Computed values

Task: estimate the DFT-PBEsol result for neutral Ir$_{\mathrm{Ni}}$ in tetragonal AsIrNi (P4/nmm) (24-atom cell, μ$_{i}$ = μ$_{i}$(pure element)).
Answer: energy of formation 1.3 eV

Q: What does DFT-PBEsol give for a neutral C interstitial in Ta5NbN6 (Pm) (24-atom cell, from the pure elements)?
A: The energy of formation is 3.1 eV.

Task: estimate the DFT-PBEsol result for a neutral O interstitial in HfMoAs2 (Imm2) (36-atom cell, from the pure elements).
Answer: energy of formation -2.3 eV

Task: estimate the DFT (r2SCAN) result for neutral V$_{\mathrm{In}}$ in rhombohedral CuGaInO$_{4}$ (R3m) (28-atom cell, μ$_{i}$ = μ$_{i}$(pure element)) (remark: doubtful: it includes the strain energy of another functional's geometry).
Answer: energy of formation 6.7 eV